[r²SCAN+rVV10] orthorhombic Br₄FeLi₂ (Cmmm), Ga_Fe center, on 1 of 4 sublattice sites: substitution energy = 0.37 eV
[DFT-LDA] cubic CuNi₄Zr (F-43m), Pt_Ni center, on 1 of 16 sublattice sites: density of states within about 0.4 eV of the Fermi level = 0.708 states/eV per atom